{"formula": "Ba2CuAg3O4", "sg": "C2/m", "xc": "DFT-HSE06", "average volume per atom [Å³ per atom]": 18}
{"formula": "ordered In0.8Al0.2P0.4Sb0.6", "sg": "R3m", "xc": "HISS", "calculated Eg [eV]": 0.4}
{"formula": "Cs2Ca2AsP", "sg": "P4mm", "xc": "DFT-r2SCAN", "average volume per atom [Å³ per atom]": 36}
{"formula": "Zr3VIn2C2", "sg": "P3m1", "xc": "DFT-r2SCAN", "electron-phonon resistivity at 300 K [μΩ cm]": 29}
{"formula": "BaZn2PtAu", "sg": "I4mm", "xc": "DFT-r2SCAN", "formation energy per atom [eV/atom]": -0.6}
{"formula": "Pt4BP", "sg": "P4/mmm", "xc": "DFT-HSE06", "near-Fermi-level density of states (DOS, window half-width ≈ 0.2 eV) [states/eV per atom]": 0.198}
{"formula": "Mg2CdO3", "sg": "Immm", "xc": "DFT-HSE06", "average volume per atom [Å³ per atom]": 11}
{"formula": "HgSnSTe", "sg": "C2/m", "xc": "DFT-r2SCAN", "crystal density [g cm⁻³]": 7.403, "average nearest-neighbor distance [Å]": 2.867, "lattice constant a [Å]": 13.78, "b [Å]": 4.171, "lattice parameter c [Å]": 7.519, "β (conventional cell) [°]": 96.16}